Computed values

compound  system  method  remark  initial-state contribution to the In 1s binding energy shift from the average over In atoms in the defect-free film [eV]  defect-induced initial-state shift in the In 1s binding energy of the same atom [eV]
a-InGaZnO (In:Ga:Zn = 10:1:1)  In atom (with a share of the trapped electrons; neighbours O at 2.11, 2.15, 2.15 and 2.17 Å; nearest metal In at 2.99 Å; 1.99 Å from the defect) at an O vacancy holding one H (charge -1; as H on metal; the missing O was bonded to 4 In; nearest metals In at 2.0 Å, In at 2.0 Å, In at 2.5 Å, In at 2.5 Å and Zn at 3.4 Å)  r²SCAN  not checked against measurements; a learned potential made the glass; it may ionize in a larger cell; metals trap two of the electrons, and in HSE06 such forms are almost never as stable as charge +1; without the cell's charged background, about 0.2 eV higher per unit of positive charge; with the core hole its sign may differ  0.06  0.27